crystal & space group & case & functional & result & lab value \\
\hline
HfSiC2 & P3m1 & - & DFT-PBE & electron band mass 0.74 m0 & - \\
B2 CoSi & - & - & DFT-PBEsol & calculated density 6.926 g/cm^3; mean nearest-neighbour distance 2.384 angstrom; lattice constant a 2.753 angstrom; minimum distance from Co to any other atom 2.384 angstrom & CoSi (P213): density 6.57 g/cm³ \\
K2Te & Fm-3m & -0.5% biaxial strain in the (110) plane & rSCAN & calculated band gap E$_g$ 2.44 eV & - \\
B2 AlRu & Pm$\bar{3}$m, #221 & -1% uniaxial strain along [111] & DFT (LDA) & density of states within about 0.2 eV of the Fermi energy 0.746 states/eV per atom; mean Fermi speed 5.840 10⁵ m/s; energy relative to the unstrained structure 1.350 meV per atom; uniaxial stress σ (positive in tension) -3.619 GPa & - \\
O$_9$Pb$_3$SnZr$_2$ & Cmmm, #65 & - & MACE-MPA-0 (machine-learned potential) & lowest q = 0 optical phonon frequency ν$_{opt}$ (minus sign if imaginary) -129.9 1/cm & - \\
Mo$_3$Nb$_2$ & C2/m, #12 & -1% uniaxial strain along [100] & DFT-r2SCAN & average volume per atom 16.4 Å³/atom & - \\
Hf4ZrSe10 & P-3m1 & -2.4% biaxial strain in the (0001) plane, other dimensions held & rev-vdW-DF2 & energy relative to the unstrained structure 13.56 meV per atom; avg. in-plane stress (+ = tension) -3.591 GPa & - \\
ordered Al$_{0.25}$Ga$_{0.75}$Sb & Cm, #8 & - & DFT (LDA) & calculated density 5.354 g/cm^3; mean nearest-neighbour distance 2.624 angstrom; lattice constant a 15.95 angstrom; cell parameter along the b axis 4.285 angstrom; lattice constant c 7.413 angstrom; cell angle beta (conventional cell) 117.7 deg & - \\